Computed values

formula & case & functional & remark & thermodynamic energy threshold E$_{thr}$ at 0 K [eV] \\
\hline
the gas-phase ion-pair formation e⁻ + Fe(dmbd)(CO)3 → Fe(dmbd)(CO)2⁻ + CO⁺ + e⁻ & dmbd: 2,3-dimethylbutadiene & PBE0-D3(BJ)//ωB97X-D3(BJ) & not checked against measurements; the double hybrid and the other functionals disagree & 14.22 \\
gas-phase ion-pair formation e⁻ + InBr3(OMe2) → InBr3⁻ + Me2O⁺ + e⁻ & - & CCSD(T)//ωB97X-D3(BJ) & not checked against measurements & 8.51 \\
gas-phase dissociative electron attachment e⁻ + Ti(OMe)4(OMe2) → Ti(OMe)3(OMe2) + OCH3⁻ & - & B2GP-PLYP-D3(BJ)//ωB97X-D3(BJ) & not checked against measurements & 2.59 \\
Cr(CO)$_{5}$⁺ + H$_{2}$O + 2e⁻ channel in electron ionization of gas-phase Cr(CO)$_{5}$(OH$_{2}$) & - & r²SCAN-D4//ωB97X-D3(BJ) & not checked against measurements; a ground state's spin is unsure & 9.20 \\
gas-phase dissociative electron attachment e⁻ + MnCp(CO)2(PH3) → MnCp(CO)(PH3)⁻ + CO & - & r²SCAN-D4//ωB97X-D3(BJ) & not checked against measurements; the double hybrid and the other functionals disagree & 1.49 \\
gas-phase dissociative ionization e⁻ + MgPh2 → MgPh + Ph⁺ + 2 e⁻ & - & ωB97M-V//ωB97X-D3(BJ) & not checked against measurements & 11.23 \\
gas-phase dissociative electron attachment e⁻ + Ta(NEt)Cl3 → Ta(NEt)Cl2⁻ + Cl & - & CCSD(T)//ωB97X-D3(BJ) & not checked against measurements & 3.32 \\
gas-phase dissociative electron attachment e⁻ + Zr(NMe2)3(OSiH3) → Zr(NMe2)3⁻ + SiH3O & - & ωB97M-V//ωB97X-D3(BJ) & not checked against measurements & 5.79 \\
the gas-phase dissociative ionization e⁻ + V(NCO)4 → V(NCO)3 + NCO⁺ + 2 e⁻ & - & ωB97M-V//ωB97X-D3(BJ) & not checked against measurements; a structure keeps a stray imaginary mode & 14.72 \\
the gas-phase ion-pair formation e⁻ + Zn(NMe2)2 → Zn(NMe2)⁻ + NMe2⁺ (rearranged) + e⁻ & - & PBE0-D3(BJ)//ωB97X-D3(BJ) & not checked against measurements & 7.35 \\
gas-phase ion-pair formation e⁻ + NbCl4(OtBu) → NbCl4⁻ + OtBu⁺ (rearranged) + e⁻ & - & ωB97M-V//ωB97X-D3(BJ) & not checked against measurements & 6.48 \\
gas-phase dissociative ionization e⁻ + Co(CO)(NO)(PMe3) → Co(NO)(PMe3)⁺ + CO + 2 e⁻ & - & B2GP-PLYP-D3(BJ)//ωB97X-D3(BJ) & not checked against measurements; a ground state's spin is unsure & 8.06 \\
gas-phase ion-pair formation e⁻ + Zr(NMe2)3(O2CH) → Zr(NMe2)3⁺ + O2CH⁻ + e⁻ & - & B2GP-PLYP-D3(BJ)//ωB97X-D3(BJ) & not checked against measurements & 7.38 \\
gas-phase dissociative electron attachment e⁻ + Pd(OH)(dmap) → Pd(OH)⁻ + dmap & dmap: 1-dimethylamino-2-propoxo & r²SCAN-D4//ωB97X-D3(BJ) & not checked against measurements & 1.73 \\
the gas-phase dissociative ionization e⁻ + CuCl(C2Me2) → CuCl + MeC≡CMe⁺ + 2 e⁻ & C2Me2: 2-butyne & CCSD(T)//ωB97X-D3(BJ) & not checked against measurements & 11.47 \\
gas-phase dissociative electron attachment e⁻ + MoCpCl2 → MoCl2 + Cp⁻ & - & CCSD(T)//ωB97X-D3(BJ) & not checked against measurements & 2.14 \\
the gas-phase dissociative electron attachment e⁻ + Te(NEt2)(OH) → Te(NEt2)⁻ + OH & - & PBE0-D3(BJ)//ωB97X-D3(BJ) & not checked against measurements & 1.03 \\
gas-phase dissociative ionization e⁻ + MnCp(CO)2(PH3) → MnCp(CO)(PH3)⁺ + CO + 2 e⁻ & - & r²SCAN-D4//ωB97X-D3(BJ) & not checked against measurements; a ground state's spin is unsure & 9.09 \\
gas-phase dissociative ionization e⁻ + ScH(OiPr)2 → Sc(OiPr)2 + H⁺ + 2 e⁻ & - & B2GP-PLYP-D3(BJ)//ωB97X-D3(BJ) & not checked against measurements & 16.57 \\
gas-phase dissociative electron attachment e⁻ + SbMe2(NEt2) → SbMe2 + NEt2⁻ & - & B2GP-PLYP-D3(BJ)//ωB97X-D3(BJ) & not checked against measurements & 1.55 \\
gas-phase dissociative ionization e⁻ + Y(NH2)(NMe2)2 → Y(NMe2)2⁺ + NH2 + 2 e⁻ & - & B2GP-PLYP-D3(BJ)//ωB97X-D3(BJ) & not checked against measurements & 9.28 \\
the gas-phase dissociative ionization e⁻ + SiMe2(SMe) → SiMe2 + SMe⁺ (rearranged) + 2 e⁻ & - & PBE0-D3(BJ)//ωB97X-D3(BJ) & not checked against measurements & 10.87 \\
gas-phase dissociative ionization e⁻ + SbCl2(NEtMe) → SbCl(NEtMe)⁺ + Cl + 2 e⁻ & - & PBE0-D3(BJ)//ωB97X-D3(BJ) & not checked against measurements & 10.17 \\
gas-phase dissociative ionization e⁻ + Ti(NHtBu)(OMe)3 → Ti(OMe)3 + NHtBu⁺ (rearranged) + 2 e⁻ & - & B2GP-PLYP-D3(BJ)//ωB97X-D3(BJ) & not checked against measurements & 8.34 \\
gas-phase ion-pair formation e⁻ + Zr(NHMe)(NMe2)3 → Zr(NMe2)3⁺ + NHMe⁻ + e⁻ & - & r²SCAN-D4//ωB97X-D3(BJ) & not checked against measurements & 8.61 \\
electron-induced dipolar dissociation of gaseous ZrCl$_{4}$(NH$_{3}$) into Cl⁻ and ZrCl$_{3}$(NH$_{3}$)⁺ & - & CCSD(T)//ωB97X-D3(BJ) & not checked against measurements & 7.48 \\
gas-phase dissociative ionization e⁻ + Al(CH2SiMe3)Cl2 → AlCl2⁺ + CH2SiMe3 + 2 e⁻ & - & CCSD(T)//ωB97X-D3(BJ) & not checked against measurements & 11.49 \\
gas-phase dissociative ionization e⁻ + Sc(OEt)3 → Sc(OEt)2 + OEt⁺ (rearranged) + 2 e⁻ & - & PBE0-D3(BJ)//ωB97X-D3(BJ) & not checked against measurements & 11.04 \\
gas-phase ion-pair formation e⁻ + Al(CH2SiMe3)Cl2 → Al(CH2SiMe3)Cl⁺ (rearranged) + Cl⁻ + e⁻ & - & CCSD(T)//ωB97X-D3(BJ) & not checked against measurements & 7.90 \\
production of OAc⁻ plus Y(OAc)₂ by dissociative attachment of a free electron to vapor-phase Y(OAc)₃ & - & B2GP-PLYP-D3(BJ)//ωB97X-D3(BJ) & not checked against measurements & 3.03 \\
gas-phase ion-pair formation e⁻ + Co(vtms)(CO)2(NO) → Co(vtms)(CO)(NO)⁻ + CO⁺ + e⁻ & vtms: vinyltrimethylsilane & PBE0-D3(BJ)//ωB97X-D3(BJ) & not checked against measurements; the double hybrid and the other functionals disagree & 13.90 \\
gas-phase dissociative ionization e⁻ + WO2(OtBu)2 → WO2(OtBu)⁺ + OtBu + 2 e⁻ & - & B2GP-PLYP-D3(BJ)//ωB97X-D3(BJ) & not checked against measurements & 13.22 \\